First-principles data

Task: estimate the PBEsol result for the Mn–vacancy pair in body-centered cubic W (minimum-energy geometry along the jump path) (remark: this method missed its lab check).
Answer: lowest eigenvalue of the elastic dipole tensor (positive for lattice expansion) -19.2 eV, median of the three elastic dipole tensor eigenvalues (positive when the crystal tends to expand) -19.2 eV and maximum eigenvalue of the elastic dipole tensor P_ij (positive = expansive) -18.0 eV

Q: What does HSE06-D3(BJ)//r²SCAN+rVV10 give for the reaction GeH4(g) → GeH3* + H* (dissociative adsorption) at the two atoms of one dimer (bare As and bare As) on clean GaAs(001)-c(4×4)β surface (mid-block dimer, 1.28 nm² periodic cell) (remark: not checked against measurements)?
A: The adsorption energy prior to reaction, negative for binding is -0.38 eV.

Task: estimate the rev-vdW-DF2 result for MoO2Br2 adsorbed on Si-terminated Mo3Si(110) precovered with 17.7 Si per nm² (1.35 nm² cell) (remark: the surface itself rearranges; an adsorbed state may be short-lived; the search may have missed a lower arrangement of the layer).
Answer: nearest-neighbour Mo_ads–Si_surf distance 2.41 Å, nearest-neighbour Br_ads–Si_surf distance 2.81 Å, nearest-neighbour O_ads–Si_surf distance 1.64 Å, longest molybdenum-bromine bond length in the adsorbate 2.63 Å and intramolecular Mo–O bond length of the adsorbed species 2.00 Å

Task: estimate the r²SCAN with HSE06 band edges result for interstitial Ar in BN (space group F-43m) (with the pure elements as reservoirs) (remark: a lower state may be missing; not checked against measurements).
Answer: formation energy with the Fermi level at midgap 24.82 eV and defect charge state q (E_F at midgap) 1 e

Task: estimate the transition-state theory on r²SCAN+rVV10 result for the reaction Si-C + HBr → Si-Br + H-C of one molecule with one Si-C bond in Si32C16O48H32 supercell representing OSG (SiCOH) with one CH2 bridge per three oxygen bridges (for one representative 1.85 Å Si–C bond, attacked Si coordinated by 2 O and 2 C, leaving C by 2 H and 2 Si, at 109°, 109° and 110° to the breaking bond) (remark: not checked against measurements; the glass is a bond-switching model; may be several orders of magnitude too high; no tunnelling or back reaction).
Answer: log10 of the rate constant in s⁻¹ from the pre-reaction complex at 25 °C -7.7 and log10 of the reaction rate per bond in s⁻¹ at 25 °C, in equilibrium with the gas at 1 bar -20.4

Q: What does r²SCAN-D4/SMD//B3LYP-D4 give for the water-only wet step that hydrolyses the Si-O bond of Si(CH2Cl)(CH3)2-OSiH3 (silylated oxide or low-k film cluster model) (3 additional explicit water molecules, pure water, associative pathway, not the lowest one found) (remark: this method missed its lab check)?
A: The Gibbs free energy barrier at 25 °C (largest rise from the reactants or any preceding minimum) is 122.8 kJ mol⁻¹.

Task: estimate the DD-RSH-CAM result for substitutional W on the Ga site in Ga3AlP4 (space group P-43m) (atomically ordered alloy).
Answer: shortest W–P separation, defect charge +1 2.35 Å, Δr(W) from the lattice site, q = +1 0.01 Å, shortest W–P separation, defect charge 0 2.34 Å, Δr(W) from the lattice site, q = 0 0.01 Å, shortest W–P separation, defect charge -1 2.33 Å and Δr(W) from the lattice site, q = -1 0.01 Å

Q: What does DD-r²SCAN give for substitutional As on the Se site in cubic ZnSe (lowest-energy configuration for each charge state) (remark: the spin is unsure; not checked against measurements)?
A: The (+/0) CTL above the VBM is 0.23 eV, the shift per unit pressure of the (+1/0) defect level measured from the valence band edge, E_T − E_V is -103 meV/GPa and the rate of change with pressure of E_C − E_T for the (+1/0) level is 173 meV/GPa.

Task: estimate the harmonic transition-state theory on optB88-vdW//rev-vdW-DF2 result for the reaction cyclo[C(CHCH3)CH(O)CHCHCH]* → cyclo[C(CHCH2)CH(O)CHCHCH]* + H* on Rh(100) (remark: the same calculation in rev-vdW-DF2 missed its lab check on barriers).
Answer: log10 of the forward rate constant in s⁻¹ at 200 °C 8.8, log10 of the forward rate constant in s⁻¹ at 300 °C 9.4, log10 of the forward rate constant in s⁻¹ at 400 °C 9.9 and base-10 logarithm of the per-site reverse rate constant in s⁻¹ at 300 °C and unit coverages 6.1

Task: estimate the DD-PBE0 on HSE06 geometries result for Hf on Y's site next to a vacancy of O in cubic Y2O3 (space group Ia-3) (charge 0, spin 1/2, on the Y site with 6 O at a mean 2.28 Å, about C1 symmetry, nucleus: O with 4 Y at 2.23 to 2.26 Å, 2.24 Å from the atom with the most spin).
Answer: isotropic part of the ¹⁷O hyperfine tensor -7.29 MHz, ¹⁷O anisotropic hfi parameter (A∥ − a)/2 -2.22 MHz, ¹⁷O quadrupolar coupling constant C_Q -0.73 MHz and Voronoi atomic spin population ρ 0.056 electrons

Task: estimate the r²SCAN result for the Ta-O pair (Ta on Mo's site and interstitial O) in Mo (space group Im-3m) (108-site supercell, 1.94 Å apart, sharing 3 host neighbours, O beside 4 Mo).
Answer: relaxation volume difference ΔΩ_rel (pair minus sum of isolated defects) 0.3 Å³, largest displacement among the host lattice atoms 0.37 Å, Ta Bader charge 0.75 e, closest Ta-Mo contact 2.63 Å, displacement of Ta from the ideal lattice site 0.35 Å and O Bader charge -1.30 e

Q: What does LAK on r²SCAN geometries give for an O atom (bonded to 3 Ga; 3.32 Å from the defect) at an O vacancy (charge 0; the missing O was bonded to 3 Ga; nearest metals Ga at 1.4 Å, Ga at 1.7 Å, Ga at 2.3 Å, Ga at 3.3 Å and Ga at 3.4 Å) in amorphous Ga2O3 (remark: such values missed their lab check; a learned potential made the glass; includes a lasting rearrangement of the glass)?
A: The ¹⁷O C_Q is 5.23 MHz.

Task: estimate the r²SCAN result for a Zn atom (bonded to 3 O; 1.44 Å from the defect) at an O vacancy with one H 4.2 Å away (charge -1; as H on metal; the missing O was bonded to 1 Ga and 3 Zn; the metals nearest to the vacant site are Zn at 1.4 Å, Zn at 1.4 Å, Zn at 1.6 Å, Zn at 3.4 Å and Zn at 3.4 Å) in amorphous In-Ga-Zn oxide (In:Ga:Zn = 1:3:6) (remark: such values missed their lab check; a learned potential made the glass; metals trap two of the electrons, and in HSE06 such forms are almost never as stable as charge +1).
Answer: ⁶⁷Zn NMR quadrupolar coupling parameter C_Q 21.4 MHz and electric-field-gradient (EFG) asymmetry η 0.70

Q: What does r²SCAN on HSE06 geometries give for S on O's site next to interstitial F in α-quartz SiO2 (space group P3221) (charge 0, spin 1/2, about C1 symmetry, nucleus: F with 1 Si at 1.60 Å, part of the defect, 4.23 Å from the atom with the most spin) (remark: in a test radical the isotropic part was over 25% off the all-electron value)?
A: The ¹⁹F isotropic hyperfine interaction A_iso is 2.60 MHz and the anisotropic ¹⁹F hyperfine constant b (A∥ = a + 2b) is 2.66 MHz.

Q: What does rev-vdW-DF2 give for the CH3C* → CH2C* + H* step on Al-terminated D0₂₃-ZrAl3(110) (remark: not checked against measurements)?
A: The ΔE_r (each adsorbed species calculated separately) is -0.02 eV.

Q: What does PBEsol give for AuSn (space group P6_3/mmc) (NiAs-type phase, under pure shear stress on (10-10) along [-12-10]) (remark: past the first instability in r2SCAN)?
A: The Cauchy shear stress τ under 31.5% shear deformation is 3.09 GPa, the Cauchy shear stress τ under 35% shear deformation is 3.18 GPa, the Cauchy shear stress τ under 36.8% shear deformation is 3.14 GPa and the Cauchy shear stress τ under 38.5% shear deformation is 2.98 GPa.